First-principles data

Calculations on AlCl3 adsorbed on a full inhibitor layer of (dimethylamino)trimethylsilane (bound by SiMe3(NMe2) + H* → SiC3H9* + C2H7N; 2.8 per nm²) on amorphous SiO<sub>2</sub> with 4.1×10¹⁴ OH/cm² (cell footprint 1.45 nm², gas pressure set to 10 Pa) with transition-state theory on HSE06-D3(BJ)//r2SCAN+rVV10 (remark: not checked against measurements; one patch of a glass that a learned potential made; the slab has a lower form; with estimated vibrations) yield a log10 of the equilibrium fractional coverage by the intact molecule at 250 °C, ignoring reactions of -4.3.